DFT results

Compound  System  Theory  Remark  ⁷¹Ga quadrupole coupling constant (C_Q) [MHz]
low-density a-InGaZnO$_{4}$ model with ρ = 5.53 g·cm⁻³  Ga atom (bonded to 4 O; 3.56 Å from the defect) at interstitial H (charge -1; as H on metal; nearest metals Zn at 1.6 Å, Zn at 1.7 Å, Zn at 2.9 Å, Zn at 3.1 Å and In at 3.3 Å)  HSE06 on r2SCAN geometries  such values missed their lab check; a learned potential made the glass; usually not the lowest form at this charge  19.7